Calculated properties

## gallium nitride, Mn atom occupying a Ga lattice site next to a Ca atom occupying a Ga lattice site, q = -1, S = 2, approx. Cs point group
r²SCAN on HSE06 geometries results
total spin population on the Ca atoms: 0.00 electrons
total spin population on the Ga atoms: 0.12 electrons
total spin population on the Mn atoms: 3.68 electrons
total spin population on the N atoms: 0.19 electrons